Task: estimate the ωB97X-D3(BJ) result for the homogeneous gas reaction in which Ir(CH2CHCH2)(CO)3 oxidatively adds SiH2Cl2 to afford Ir(CH2CHCH2)(SiH2Cl)Cl(CO)3.
Answer: first reactant's Hirshfeld charge on iridium 0.07 e, separation between the Si and Cl atoms of the second reactant's reacting bond 2.04 Å, Mayer bond index for the Si-Cl bond that reacts in the second reactant 1.18 and Hirshfeld charge of the silicon atom in the second reactant 0.35 e

Q: What does ωB97X-D3(BJ) give for the gas-phase oxidative addition of SiH2Cl2 to Ir(acac) to give Ir(SiH2Cl)(acac)Cl (acac: acetylacetonate)?
A: The first reactant's Hirshfeld charge on iridium is 0.05 e, the separation between the Si and Cl atoms of the second reactant's reacting bond is 2.04 Å, the Mayer bond index for the Si-Cl bond that reacts in the second reactant is 1.18 and the Hirshfeld charge of the silicon atom in the second reactant is 0.35 e.